Computed values

Formula  Symmetry  Case  Theory  Computed minimum direct band gap [eV]  expt.
K2Hg3Sn2S8  C2  -  PBE0@PBE  3.564  -
LiNbO3-type zinc metatitanate  R3c  -  mBJ  3.582  ZnTiO3 (R-3): band gap 3.06 eV
KLaTe2  R-3m  -  HSE06@PBE  2.909  -
Zn<sub>3</sub>Hg<sub>3</sub>SSe<sub>5</sub>  P3m1  -  hybrid DFT (HSE06)  0.500  -
LiBaTeF  P4/nmm  -1.6% biaxial strain in the (110) plane  DFT (r2SCAN)  3.050  -
alpha-gallia  -  -1.2% uniaxial strain along [0001]  HSE06@PBE  4.141  unstrained Ga2O3 (α (corundum), R-3c): smallest direct gap 5.3 eV
Zn4GeSiO8  I-4  -0.75% uniaxial strain along [001]  HSE06@PBE  4.362  -
aluminum trifluoride  Pm-3m  +1.5% biaxial strain in the (111) plane, other dimensions held  GW (G0W0 from PBEsol)  13.04  unstrained AlF3 (R-3c): band gap 11.0 eV (approximate value)